{"compound": "(0001) surface of β-Si3N4 covered with NH2 (6.0 nm⁻²) and NH (6.0 nm⁻²)", "system": "reaction N-H* + SiH2I2 → N-SiHI2* + H2 (first ligand exchange), 1.50 nm² supercell", "method": "r²SCAN+rVV10", "length of the newly formed Si–N bond in the product [Å]": 1.68}